transfer of one nitrogen atom from adsorbed MoNF₅ to the Mo/N-terminated β-Mo₂N(001) surface to leave adsorbed MoF₅ by rev-vdW-DF2 -> Mo-N distance in the transition state (breaking bond) 2.46 Å, magnitude of the transition state's imaginary frequency (rigid slab) 65 cm-1, net Bader charge on the adsorbate in the transition state -2.42 e, zero-point correction to the forward barrier -0.02 eV